Q: What does r2SCAN on r2SCAN+rVV10 geometries give for a surface Hf atom (bonded to 6 O, and to N of the adsorbate; 1.9 Å below the adsorbate-free surface's top heavy atom) beside reacted Sn(NMe2)4 (turned into C8H25N4Sn (with H from the slab, on Hf and O)) on hydroxylated m-HfO2(-111) with 2.3 terminal OH, 2.3 bridging OH and 2.3 H2O per nm² (coverage 0.76 per nm²) (remark: other products may be lower)?
A: The ground-state partial charge on Hf from Bader analysis is 2.65 e and the atoms-in-molecules (AIM) charge on Hf with the core vacancy present and its charge counted is 2.76 e.